ScVO4 (scandium vanadate) in No. 13, (010)-oriented surface; r2SCAN; IP: 7.93 eV
Pb2 S3 in No. 12, (111)-oriented surface; r²SCAN+rVV10; IP: 4.31 eV
MgCrIrS4 in Imma, (110) surface; r2SCAN; IP: 5.06 eV
Co2 Sn1 Te1 Ti2 in No. 122, (110)-oriented surface, non-spin-polarized; r²SCAN+rVV10; IP: 4.36 eV
P8 Pb1 Zn1 in No. 129, (001)-oriented surface; r2SCAN; IP: 4.32 eV
rhombohedral lanthanum aluminate, (10-14)-oriented surface; r2SCAN; IP: 6.43 eV
ThMo2O8 in P-3m1, (0001) surface; r2SCAN; IP: 9.14 eV
O6 Po1 Ti2 in No. 60, (310)-oriented surface; r2SCAN; IP: 6.78 eV
FeVO4 (iron vanadate) in No. 12, (001)-oriented surface; r²SCAN+U; IP: 6.74 eV
Bi2 Cs4 Mg1 in No. 61, (111)-oriented surface; r2SCAN; IP: 2.23 eV
c-boron nitride, (110)-oriented surface; r²SCAN+rVV10; IP: 6.95 eV
CaMnO3 (calcium manganite) in No. 63, (130)-oriented surface; r²SCAN+U; IP: 4.40 eV